According to DFT-r2SCAN, BeGeP₂ (space group I-42d) has a bulk modulus of 91 GPa. At the DFT-r2SCAN level, Sr₃NiAu (space group C2/m) shows a sizes of spin moments (with spin-orbit coupling, Ni) of 0.19 μB and a net spin moment (with spin-orbit coupling) of 0.14 μB per formula unit. At the r2SCAN+U level, MnIn₂VCl₆ (space group P-1) shows a site moments (Mn) of 4.48 μB and a site moments (V) of 2.54 μB. At the DFT-r2SCAN level, Ba3MgIn (space group Cmcm) shows a mean Bader basin volume (Ba) of 40.3 Å³, a mean Bader basin volume (Mg) of 46.5 Å³ and a mean Bader basin volume (In) of 57.6 Å³.